DFT results

Crystal; System; Functional; Remark; Eth (thermochemical, 0 K) [eV]
the gas-phase dissociative electron attachment e⁻ + ReI2 → ReI⁻ + I; -; r2SCAN-D4//ωB97X-D3(BJ); not checked against measurements; 1.80
gas-phase dissociative electron attachment e⁻ + SiEtF → SiEt + F⁻; -; B2GP-PLYP-D3(BJ)//ωB97X-D3(BJ); not checked against measurements; 2.89
gas-phase dissociative ionization e⁻ + AlCl2(OtBu) → AlCl2⁺ + OtBu + 2 e⁻; -; r2SCAN-D4//ωB97X-D3(BJ); not checked against measurements; 12.62
gas-phase DEA reaction SbOBr2 + e⁻ → SbOBr⁻ + Br; -; r2SCAN-D4//ωB97X-D3(BJ); not checked against measurements; -0.66
gas-phase DEA reaction e⁻ + AlF → Al + F⁻; -; ωB97M-V//ωB97X-D3(BJ); not checked against measurements; 3.68
dissociative ionization of gaseous IrO by electron impact to form Ir⁺ + O + 2 e⁻; -; PBE0-D3(BJ)//ωB97X-D3(BJ); "not checked against measurements; a ground state's spin is unsure"; 13.43
the gas-phase dissociative ionization e⁻ + GeCl3(NiPr2) → GeCl3 + NiPr2⁺ (rearranged) + 2 e⁻; -; ωB97M-V//ωB97X-D3(BJ); not checked against measurements; 8.12
gas-phase dissociative electron attachment e⁻ + SiH(NEt2) → SiH + NEt2⁻; -; CCSD(T)//ωB97X-D3(BJ); not checked against measurements; 3.35
gas-phase dissociative electron attachment e⁻ + GeH(OMe)3 → Ge(OMe)3 + H⁻; -; PBE0-D3(BJ)//ωB97X-D3(BJ); not checked against measurements; 2.73
the gas-phase dissociative electron attachment e⁻ + CH2FCN → CH2F + CN⁻; parent molecule: fluoroacetonitrile; B2GP-PLYP-D3(BJ)//ωB97X-D3(BJ); not checked against measurements; 1.07
gas-phase ion-pair formation e⁻ + MoO(NMe2) → Mo(NMe2)⁺ + O⁻ + e⁻; -; B2GP-PLYP-D3(BJ)//ωB97X-D3(BJ); not checked against measurements; 11.67
Br⁻ + RuBr⁺ ion-pair channel of gas-phase RuBr2 under electron impact; -; ωB97M-V//ωB97X-D3(BJ); not checked against measurements; 8.10
gas-phase dissociative electron attachment e⁻ + Si(OMe)2 → Si(OMe) + OCH3⁻; -; B2GP-PLYP-D3(BJ)//ωB97X-D3(BJ); not checked against measurements; 3.27
gas-phase dissociative ionization e⁻ + InMeCl → InMe + Cl⁺ + 2 e⁻; -; ωB97M-V//ωB97X-D3(BJ); not checked against measurements; 15.76
gas-phase DEA reaction Si(SiH3)Cl3 + e⁻ → Si(SiH3)Cl2⁻ + Cl; -; r2SCAN-D4//ωB97X-D3(BJ); not checked against measurements; 2.21
gas-phase dissociative electron attachment e⁻ + SiMe2F(NHSiMe3) → SiMe2F + NHSiMe3⁻; -; PBE0-D3(BJ)//ωB97X-D3(BJ); not checked against measurements; 3.31
the gas-phase dissociative ionization e⁻ + GeCl2(thf) → GeCl2 + THF⁺ + 2 e⁻; thf: tetrahydrofuran; r2SCAN-D4//ωB97X-D3(BJ); not checked against measurements; 9.73
gas-phase DEA channel Fe(CO)3(PH3) + e⁻ → Fe(CO)3⁻ + PH3; -; PBE0-D3(BJ)//ωB97X-D3(BJ); "not checked against measurements; a ground state's spin is unsure"; -0.36
dissociative attachment process e + GaHF → F⁻ + GaH in the gas phase; -; B2GP-PLYP-D3(BJ)//ωB97X-D3(BJ); not checked against measurements; 0.70
dissociative attachment process e + GeH2(GeH3) → H⁻ + GeH(GeH3) in the gas phase; -; CCSD(T)//ωB97X-D3(BJ); not checked against measurements; 1.78
the gas-phase ion-pair formation e⁻ + PbH → Pb⁺ + H⁻ + e⁻; -; r2SCAN-D4//ωB97X-D3(BJ); not checked against measurements; 8.37
gas-phase dissociative electron attachment e⁻ + ZrF4(NHMe2) → ZrF4⁻ + HNMe2; -; B2GP-PLYP-D3(BJ)//ωB97X-D3(BJ); not checked against measurements; 0.66
Br⁻ + SiF3⁺ ion-pair channel of gas-phase SiF3Br under electron impact; -; B2GP-PLYP-D3(BJ)//ωB97X-D3(BJ); not checked against measurements; 10.05
gas-phase dissociative ionization e⁻ + ScH(NHMe)2 → ScH(NHMe) + NHMe⁺ (rearranged) + 2 e⁻; -; PBE0-D3(BJ)//ωB97X-D3(BJ); not checked against measurements; 10.05
gas-phase DEA channel BCl2(PH3) + e⁻ → BCl2⁻ + PH3; -; ωB97M-V//ωB97X-D3(BJ); not checked against measurements; -0.59
dissociative (e,2e) reaction of gas-phase NbFCl4 leading to neutral NbFCl3 and the Cl⁺ ion; -; B2GP-PLYP-D3(BJ)//ωB97X-D3(BJ); not checked against measurements; 16.05
dissociative (e,2e) reaction of gas-phase SiBrI2 leading to neutral SiBrI and the I⁺ ion; -; PBE0-D3(BJ)//ωB97X-D3(BJ); not checked against measurements; 12.08
electron-induced breakup of a free Cu(OH) molecule into atomic copper, the OH⁺ cation and 2 outgoing electrons; -; r2SCAN-D4//ωB97X-D3(BJ); not checked against measurements; 16.15
the gas-phase dissociative ionization e⁻ + ZrHF2 → ZrF2 + H⁺ + 2 e⁻; -; r2SCAN-D4//ωB97X-D3(BJ); "not checked against measurements; a ground state's spin is unsure"; 16.72
dissociative attachment process e + RuH2(PF3)4 → H⁻ + RuH(PF3)4 in the gas phase; -; PBE0-D3(BJ)//ωB97X-D3(BJ); not checked against measurements; 2.48
the gas-phase ion-pair formation e⁻ + TaEtCl → TaEt⁺ (rearranged) + Cl⁻ + e⁻; -; ωB97M-V//ωB97X-D3(BJ); "not checked against measurements; a ground state's spin is unsure"; 8.31
gas-phase dissociative ionization e⁻ + InMe2(NH2) → InMe2 + NH2⁺ + 2 e⁻; -; PBE0-D3(BJ)//ωB97X-D3(BJ); not checked against measurements; 14.23